DFT results

At the HSE06 (partly with r²SCAN force constants) + T-matrix and Boltzmann transport level, Pd on Zn's site in wurtzite ZnO (space group P63mc) (charge +1, 3 unpaired electrons, no free-carrier scattering, 1e20 defects/cm³) (remark: the same calculation in r2SCAN missed its lab check on dopants that give free carriers; the defect's scattering is probably a little low; leaves out scattering by the defect's spin or reorientation) shows a κ_lat perpendicular to c at 300 K of 39.1 W/m·K and a phonon thermal conductivity parallel to the c-axis at T = 300 K of 39.9 W/m·K. At the HSE06 (partly with r²SCAN force constants) + T-matrix and Boltzmann transport level, Cl on C's site in 3C-SiC (space group F-43m) (charge +2, 1 unpaired electron, no free-carrier scattering, 1e20 defects/cm³) (remark: the same calculation in r2SCAN missed its lab check on dopants that give free carriers; the defect's scattering is probably a little low; leaves out scattering by the defect's spin or reorientation; may not be converged in the phonon mesh; from a small supercell, whose images affect the defect strongly) shows a phonon thermal conductivity at 300 K with defect-induced force-constant changes but no mass difference of 279 W/m·K. According to PBEsol (partly with r²SCAN force constants) + T-matrix and Boltzmann transport, the Ni(i) defect in rutile SnO2 (space group P42/mnm) (q = +2, 2 unpaired e⁻, directional avg., excl. free-carrier scattering) (remark: the same calculation in r2SCAN missed its lab check on dopants that give free carriers; the defect's scattering is probably a little low; leaves out scattering by the defect's spin or reorientation) has a κL at 300 K with 1 × 10¹⁷ defects/cm³ of 38.3 W/m·K, a lattice component of the thermal conductivity at 300 K with 1 × 10¹⁸ defects per cm³ of 38.2 W/m·K, a κL at 300 K with 1 × 10¹⁹ defects/cm³ of 36.6 W/m·K, a phononic thermal conductivity at 300 K with 1 × 10²⁰ defects per cubic centimeter of 27.6 W/m·K and a 300 K lattice thermal conductivity at a defect density of 1E21 cm-3 of 13.0 W/m·K. According to HSE06 (partly with r²SCAN force constants) + T-matrix and Boltzmann transport, the Ti(Al) defect in 2H-AlN (neutral defect, S = 1/2, directionally averaged) (remark: the same calculation in r2SCAN missed its lab check; leaves out scattering by the defect's spin or reorientation) has a phononic thermal conductivity at 300 K with 1 × 10²⁰ defects per cubic centimeter of 162 W/m·K and a 300 K lattice thermal conductivity at a defect density of 1E21 cm-3 of 58.8 W/m·K. According to r²SCAN + T-matrix and Boltzmann transport, Li on Zn's site in ZnInGaO4 (space group R3m) (ordered model, charge -1, no free-carrier scattering, 1e20 defects/cm³) (remark: this method missed its lab check on dopants that give free carriers; the defect's scattering is probably a little low; the real, disordered material conducts heat much less well) has a phonon thermal conductivity parallel to the c-axis at T = 300 K of 16.2 W/m·K.